DFT results

Compound	Space group	Case	Method	Remark	Result
L12 TiAl3	Pm-3m	Sn substituting for Ti, 1 in 8	HSE06	-	average DOS within approximately ±0.4 eV of the Fermi level 0.438 states/eV per atom
monoclinic ZnLu2O4	C2/m, #12	Er_Lu center (site 2 of 2), substitution level 1/8	HSE06	doubtful	calculated max. energy gap near E_F 4.451 eV
Ba3Zn2NiO6	C2	-	OFR2	-	magnetic moment per atom 0.17 Bohr magnetons per atom
cubic ZnPtCoMn	F-43m, #216	Au_Co center, substitution level 1/8	r2SCAN	-	substitution energy -0.52 eV
tetragonal Au4Pd4Cr	I4/mmm, #139	-	AM05	not the ground state	average DOS within approximately ±0.2 eV of the Fermi level 0.716 states/eV per atom; spin polarization near the Fermi level 47.58 %; maximum local spin moment 3.230 μB
orthorhombic MoTiV2O8	Cmm2, #35	(010) slab, thickness t = 9.9 Å	HSE06	-	electron work function 5.40 eV
OsBr4	Cmmm	-	r²SCAN+rVV10	-	unit-cell parameter a 8.385 angstrom; length of lattice vector b 8.791 angstrom; c-axis lattice parameter 3.767 angstrom
orthorhombic Cu2BaP4	Fddd, #70	As_P center, substitution level 1/24	r2SCAN	-	substitution energy 0.26 eV
KMnO4	Pnma	(001) surface, 7.4 Å film	HISS	-	CBM depth below vacuum 5.26 eV
triclinic TiMn2Se4	P1, #1	Sb_Se center (next to 3 Mn and 1 Ti), substitution level 1/20	PBEsol	-	average DOS within approximately ±0.4 eV of the Fermi level 0.635 states/eV per atom; spin polarization near the Fermi level -17.40 %; net spin magnetic moment per cell 30.13 μB; maximum local spin moment 3.594 μB
BaLaRu2Ge2	P4mm	neutral Ge vacancy (site 2 of 2), 24-atom cell	MS-B86bl	-	average DOS within approximately ±0.4 eV of the Fermi level 0.689 states/eV per atom
trigonal CoAgCs2I6	P-3m1, #164	-	HSE06	doubtful	directionally averaged hole effective mass (harmonic mean) 1.682 m₀
orthorhombic Ni2Pd4Ge2Si	Amm2, #38	(010) slab, thickness t = 21.7 Å	r2SCAN	-	average DOS within approximately ±0.2 eV of the Fermi level 0.282 states/eV per atom
monoclinic PtTiS2Se2	Pm, #6	neutral Se_Pt center, 24 atoms per supercell, pure elements as reference	rVV10	-	E_form 1.78 eV
triclinic W3TaS5Se3	P1, #1	Sb_Se center (site 3 of 3), substitution level 1/6	r²SCAN+D3(BJ)	-	unit-cell parameter a 3.263 angstrom; length of lattice vector b 5.663 angstrom; c-axis lattice parameter 13.03 angstrom; average of the 3 shortest interatomic distances from the doping site 2.758 angstrom; volume change per atom 1.101 %
monoclinic ordered GaP0.75Sb0.25	Cm, #8	(010) slab, thickness t = 4.0 Å	HSE06	-	surface formation energy 0.52 J m-2
triclinic ZnHg5SeTe5	P1, #1	Br_Te center (site 2 of 5), substitution level 1/15	LDA	-	calculated electronic gap between occupied and empty levels 0.000 eV
orthorhombic Pb3Sr5F	Fmmm, #69	neutral V_Sr center (4-fold site), 36 atoms per supercell, pure elements as reference	PBEsol	-	E_form 2.27 eV
monoclinic Zn5MgO6	Pm, #6	neutral F_i center, 24 atoms per supercell, pure elements as reference	PBEsol	-	E_form -0.16 eV
YZnGeN3	Cc	neutral Zn vacancy, 36-atom cell	HSE06	-	average outward displacement of the defect's nearest neighbors 0.206 angstrom; largest displacement of a host atom 0.339 angstrom
Na2AgCl3	C2/m	Zn substituting for Ag, 1 in 5	MS0	-	net spin magnetic moment per cell 0.998 μB; maximum local spin moment 0.419 μB
Pb2Sn2S3Te	P-1	(100) surface, 20.7 Å film	HISS	doubtful: the cells may differ in a second way, such as a distortion that only some of them made, so their differences needn't come from the stated change	calculated energy band gap 0.53 eV
Mg3PtPd2	P4/mmm	(101) surface, 11.5 Å film	PBEsol	-	electron work function 3.73 eV
trigonal Al3NiRhIrZr3	P3, #143	-	TASK	-	average DOS within approximately ±0.4 eV of the Fermi level 0.447 states/eV per atom
A15 trichromium silicide	-	As_Cr center, substitution level 1/24	HSE06	-	average DOS within approximately ±0.4 eV of the Fermi level 0.486 states/eV per atom
orthorhombic RuV3	Cmcm, #63	(001) slab, thickness t = 6.3 Å	PBEsol	-	electron work function 4.79 eV
HfZrTi4N6	P3m1	neutral Zr vacancy, 48-atom cell	r2SCAN	-	average DOS within approximately ±0.4 eV of the Fermi level 0.374 states/eV per atom
monoclinic AlLa2Si	P2_1/m, #11	-	HISS	-	average DOS within approximately ±0.2 eV of the Fermi level 0.690 states/eV per atom
cubic In2Ni6C	Fm-3m, #225	neutral C_i center, cell size N_atoms = 36	HSE06	-	average DOS within approximately ±0.4 eV of the Fermi level 0.397 states/eV per atom
Pt4NiCuAl9	Cm	neutral Al vacancy (site 1 of 9), 45-atom cell	PBEsol	-	average DOS within approximately ±0.4 eV of the Fermi level 0.453 states/eV per atom
trigonal GaTeSiAs	P3m1, #156	free-standing 2D crystal, 3L	vdW-DF-C09	doubtful	CBM depth below vacuum 4.76 eV
SrMg2Ag4	-	(100) film, about 11 Å thick (on the ordered crystal's own axes), with Zn for the outermost Ag	PBEsol	-	average distance from each atom to its closest neighbor 2.765 angstrom; thickness between the outermost atoms 9.482 angstrom; nearest-neighbour separation between a substitutional atom and the host film 2.589 angstrom